At the DFT (r2SCAN) level, DyTi2Co2 (I4/mmm) (-1.5% uniaxial strain along [100]) shows a magnetic moment of 1.02 μB/atom.

At the DFT (r2SCAN) level, rhombohedral K3Ag3Bi2 (No. 166) shows a mean electronic relative permittivity of 9.052 and a long-wavelength refractive index (mean over directions) of 3.009.